bromine adatom on Si-terminated WSi2(112) (tetragonal) bearing 6.4 preadsorbed bromine atoms per square nanometre, 1.24 nm² cell by rev-vdW-DF2 (remark: the surface itself rearranges; the layer rearranges into a higher form than its reference, and a lower one may exist; the layer has a lower arrangement that the search missed) -> minimum adsorbate–surface Br–Si distance 2.23 Å